Task: estimate the DFT-PBEsol result for Y3Ru2Ga in P4/mmm.
Answer: ρ(300 K) 13.3 micro-ohm cm

Task: estimate the PET-OMat-S (machine-learned potential) result for ordered Mg3Al0.5Ga0.5 in #123.
Answer: stiffness matrix element C44 21.88 GPa, Poisson's ratio (Voigt–Reuss–Hill average) 0.272, longitudinal wave velocity of the polycrystalline aggregate 4.920 km/s, transverse elastic wave velocity in the polycrystal 2.753 km/s and Debye temperature Θ_D from the average sound velocity 331.9 K

Q: What does DFT-r2SCAN give for Mg2Zn2SSe3 in Pmm2?
A: The crystal density is 3.944 g/cm^3, the ⟨d_NN⟩ is 2.440 angstrom, the lattice parameter along the a axis is 4.040 angstrom, the cell length b is 8.121 angstrom, the lattice constant c is 5.754 angstrom and the mean nearest-neighbour (NN) distance of selenium for a coordination number of 4 is 2.508 angstrom.

Q: What does DFT-r2SCAN give for AuLaYZn in #216?
A: The crystal density is 8.153 g/cm^3, the ⟨d_NN⟩ is 3.189 angstrom, the lattice parameter along the a axis is 7.364 angstrom and the average nearest-neighbor distance at the 8-coordinate Au site is 3.189 angstrom.